Experiment gives GeSb2Te4 (R-3m) a formation enthalpy of -79.14 kJ/mol (layered tetradymite-like, 298 K, silver-saturated, extrapolated from 455-505 K, EMF of galvanic cells). With r2SCAN+D4, we obtain for rhombohedral GeSb2Te4 a heat of formation of -0.10 eV atom⁻¹.

With HSE06 hybrid DFT, we obtain for InO (space group I4/mmm) a heat of formation of -1.37 eV atom⁻¹.

Calculations on MgB2C2 (space group I4/mcm) with r2SCAN meta-GGA yield a heat of formation of -0.08 eV atom⁻¹.

Calculations on RuOsSi2 (space group Fm-3m) with r2SCAN meta-GGA yield a heat of formation of -0.50 eV atom⁻¹.

With r2SCAN meta-GGA, we obtain for CaFe2P2 (space group I4/mmm) a heat of formation of -0.76 eV atom⁻¹.

With r2SCAN meta-GGA, we obtain for Tl2HgS2 (space group P21/c) a heat of formation of -0.35 eV atom⁻¹.

Calculations on KBaHg2Pb2 (space group P-6m2) with DFT (PBE) yield a heat of formation of -0.34 eV atom⁻¹.

In the lab, WOBr3 (phase not stated) shows a formation enthalpy of -527 kJ/mol (single crystal). With r2SCAN meta-GGA, we obtain for WOBr3 (space group C2/m) (NSP calculation) a heat of formation of -1.09 eV atom⁻¹.